Computed values

## Hf$_{4}$PtCd (C2/m)
PET-OMat-S (machine-learned potential) results
remark: without LO-TO splitting
maximum zone-center phonon frequency (no LO-TO splitting): 167 cm-1

## CdHgSTe (P3m1)
HSE06 hybrid DFT results
computed bandgap: 0.39 eV

## AgCuSn (I4/mmm), Zn atom occupying a Sn lattice site (ZnSn), 10% Zn
r2SCAN meta-GGA results
DOS within ~0.4 eV of E$_{F}$: 0.307 states/eV per atom

## Nb1 Te4 W1 (Cm), isolated sheet, 3 layers
rVV10 results
⟨d$_{NN}$⟩: 2.778 angstrom
thickness between the outermost atoms: 17.86 angstrom
average layer-to-layer distance: 7.006 angstrom

## Cd$_{2}$Al$_{3}$GaSe$_{8}$ (C2)
r2SCAN meta-GGA results
directionally averaged hole effective mass (harmonic mean): 0.474 mₑ
mixing energy relative to CdGa$_{2}$Se$_{4}$ and CdAl$_{2}$Se$_{4}$ in the I$\bar{4}$ structure: 0.513 meV per atom

## WMoC(010) slab (P2$_{1}$2$_{1}$2), 5.2 Å film
vdW-DF-cx results
work function φ: 3.53 eV

## zinc blende ZnTe
DFT (PBEsol) results
lattice parameter a: 6.057 angstrom
mass per unit volume: 5.767 g/cm^3
⟨d$_{NN}$⟩: 2.623 angstrom
mean Zn–neighbor distance (4 nearest neighbors): 2.623 angstrom
experiment: a = 6.102 Å (sphalerite, 298 K), density = 5.636 g/cm³ (zincblende)

## Sn$_{2}$CdSeTe$_{2}$(010) slab (P2$_{1}$/m), 4.4 Å film
DFT (PBE) results
⟨d$_{NN}$⟩: 2.823 angstrom
film thickness (nucleus to nucleus): 2.718 angstrom
min. internuclear distance: 2.714 angstrom

## Ag2Cu2ZnCd (Imm2)
DFT (PBEsol) results
mass per unit volume: 9.094 g/cm^3
⟨d$_{NN}$⟩: 2.605 angstrom
mean Cd–neighbor distance (16 nearest neighbors): 3.046 angstrom
mean Zn–neighbor distance (16 nearest neighbors): 3.047 angstrom

## millerite (NiS) (R3m), (11-20) surface, 9.4 Å film
optB86b-vdW results
remark: doubtful: it includes the strain energy of another functional's geometry
surface energy σ: 0.92 J m⁻²

## WMoCuAl$_{5}$ (P4/mmm), Pt atom occupying a Cu lattice site (PtCu), 1 in 4
DFT (PBE) results
energy of substitution: -0.07 eV

## EuGe2-type CaSi2 (P-3m1), (11-20) surface, 5.8 Å film
DFT (PBEsol) results
DOS within ~0.2 eV of E$_{F}$: 0.483 states/eV per atom

## NaCuHgI$_{4}$ (P222)
DFT (PBE) results
directionally averaged hole effective mass (harmonic mean): 0.970 mₑ

## Cd$_{3}$SeTe$_{2}$(100) slab (I$\bar{4}$m2), 9.0 Å film
DFT (PBEsol) results
surface energy σ: 0.28 J m⁻²

## ordered In$_{0.5}$Ga$_{0.5}$P (Cm), As atom occupying a P lattice site (AsP) (site 2 of 6), 1 in 18
r2SCAN meta-GGA results
energy of substitution: 0.10 eV

## PbSiC$_{2}$ (P6$_{3}$mc)
DFT (PBE) results
lattice parameter a: 3.408 angstrom
unit-cell edge length c: 11.41 angstrom
mass per unit volume: 7.503 g/cm^3
⟨d$_{NN}$⟩: 1.987 angstrom
min. internuclear distance: 1.855 angstrom

## CoNi$_{2}$Si$_{6}$ (P$\bar{3}$m1), Al atom occupying a Si lattice site (AlSi) (next to 3 Co, 1 Ni and 6 Si), 1 in 24
DFT (PBEsol) results
remark: doubtful
energy of substitution: -0.08 eV

## InGaO3 (R3c)
DFT-LDA results
computed bandgap: 1.35 eV
experiment: InGaO3 (β-Ga2O3 type, C2/m): band gap = 3.3 eV (approximate)

## gold (Au) (Fm$\bar{3}$m), substitutional Zn atom (ZnAu), 1 in 27
DFT (PBEsol) results
remark: doubtful
DOS within ~0.4 eV of E$_{F}$: 0.302 states/eV per atom

## W2C (Pbcn), (001) surface, 7.8 Å film
r2SCAN meta-GGA results
work function φ: 3.98 eV
experiment: W2C (phase not stated): work function = 4.58 eV (thermionic emission)

## Fe, (111) film, about 8 Å thick
WC results
remark: doubtful
DOS within ~0.2 eV of E$_{F}$: 2.294 states/eV per atom

## D022 NbGa$_{3}$
DFT (PBEsol) results
lattice parameter a: 3.781 angstrom
unit-cell edge length c: 8.688 angstrom
mass per unit volume: 8.077 g/cm^3
⟨d$_{NN}$⟩: 2.674 angstrom
min. internuclear distance: 2.674 angstrom
experiment: a = 3.803 Å

## HfNb$_{2}$Zr$_{3}$Zn$_{6}$ (Cmm2)
SevenNet-0 (machine-learned potential) results
shear modulus (VRH average): 11.92 GPa
aggregate Young's modulus Y (VRH): 33.95 GPa
maximum zone-centre vibrational frequency of the computational cell: 181.4 cm-1
mixing energy relative to HfZrZn$_{2}$ and NbZrZn$_{2}$ in the P4mm structure: -0.294 meV per atom
ν$_{VRH}$: 0.424
polycrystalline longitudinal sound velocity: 3.395 km s⁻¹

## ε-indium monoselenide (P$\bar{6}$m2)
DFT-LDA results
computed electronic gap between occupied and empty levels: 0.094 eV